DFT results

| formula | symmetry | case | theory | remark | magnetization M [μ_B/atom] | experimental value |
|---|---|---|---|---|---|---|
| Ti2CrN3 | I4/mmm | -2.25% biaxial strain in the (001) plane | DFT (PBEsol) | - | 0.31 | - |
| H8Mn3P2O12 | #14 | - | r2SCAN+rVV10 | not the ground state | 0.60 | - |
| NaNiF3 | Pm-3m | - | r2SCAN meta-GGA | - | 0.00 | NaNiF3 (phase not stated): saturation moment per atom 0.0118 μB (in a saturating field, 77 K, weak ferromagnetic moment of canted antiferromagnet) |
| Zn3CrSe4 | #215 | AFM stacking of FM (001) layers | r2SCAN meta-GGA | - | 0.00 | - |
| Sc4Mn2Fe2Si3Ge | Pm | +3% biaxial strain in the (010) plane, other dimensions held | HSE12 | - | 1.12 | - |
| Mn2Mg2S3Se | #12 | - | DFT (PBEsol) | - | 0.00 | - |
| manganese aluminum | #123 | - | r2SCAN meta-GGA | - | 1.32 | - |
| Ru3Al2Co7 | P3m1 | - | DFT (PBEsol) | doubtful | 0.64 | - |